Calculated properties

compound, space group, case, method, remark, quadrupole coupling eQVzz/h of ⁴⁵Sc [MHz]
monoclinic HfO2, "P21/c, no. 14", "(Sc(Hf) + Nb(Hf)) complex, charge -1, spin 1/2, about C1 symmetry, nucleus: Sc with 7 O at 2.06 to 2.31 Å, part of the defect, 3.85 Å from the atom with the most spin", r2SCAN on HSE06 geometries, not checked against measurements, -8.57
AlN, -, "(Vac(N) + Sc(Al)) complex, charge +2, spin 1/2, about Cs symmetry, nucleus: Sc with 3 N at 2.01 to 2.06 Å, part of the defect and with the most spin", PBEsol on HSE06 geometries, not checked against measurements, -29.1